Computed values

Task: estimate the HSE06 result for S$_{\mathrm{O}}$ in monoclinic HfO$_{2}$ [P2$_{1}$/c] (on O bonded to 3 Hf at 2.08 Å on average, magnetization 0 μB per cell at charge +2 and 1 μB per cell at charge +1) (remark: it has rearranged away from the named sites; one charge is never the lowest (negative U)).
Answer: trap level E$_{t}$ − E$_{v}$ (1+/2+) 2.53 eV and trap depth E$_{c}$ − E$_{t}$ (1+/2+) 3.19 eV

Q: What does HSE06 on r2SCAN+rVV10 geometries give for HfO$_{2}$:Si (6.25 cat%) in the monoclinic P21/c phase (in-plane cell vectors of the polar phase's (111) plane scaled by +3% biaxial strain, own orientation of lowest energy, one special quasi-random Hf$_{30}$Si$_{2}$O$_{64}$ cell) (remark: not checked against measurements)?
A: The computed electronic band gap (counting any defect levels) is 5.6 eV.